When Sr2SbBr (space group P4/mmm) is calculated with PBEsol, the enthalpy of formation is -1.50 eV atom⁻¹. When Ta2NiAu (space group P4mm) is calculated with SevenNet-0 (machine-learned potential) (remark: doubtful: it relaxed to a cell whose proportions differ from the given one's by over 8%), the single-crystal elastic constant C44 is 41.68 GPa and the Poisson's ratio (Hill) is 0.439. When CsRbLiInH6 (space group P3m1) is calculated with PET-OMat-S (machine-learned potential), the enthalpy of formation is -0.13 eV atom⁻¹. When LiCuH (space group P4/mmm) is calculated with PBEsol (remark: without LO-TO splitting), the maximum zone-center phonon frequency (no LO-TO splitting) is 625 cm⁻¹. We ran PET-OMat-S (machine-learned potential) on Sn4Ge2SeTe5 (space group P3m1) and found that its volume per atom is 30.8 A^3/atom. When Ru2Pt (space group Immm) is calculated with PBEsol, the density of electronic states g(E) within roughly 0.2 eV on either side of the Fermi level is 0.802 states/eV per atom, the average Fermi velocity is 4.902 10⁵ m/s, the directionally averaged bare plasma frequency is 7.018 eV and the ⟨ρλ⟩ (orientational average) is 6.283 10⁻¹⁶ Ω m². When ordered Ir2Ge0.5Si0.5 (space group P4/mmm) (fixed Ni4GeSi cell) is calculated with rev-vdW-DF2, the computed bandgap is 0.00 eV. We ran HSE06 on TiNi3 (space group Fmmm) and found that its density of electronic states g(E) within roughly 0.4 eV on either side of the Fermi level is 0.450 states/eV per atom and its highest Γ-point phonon frequency of the simulation cell is 271.7 cm⁻¹.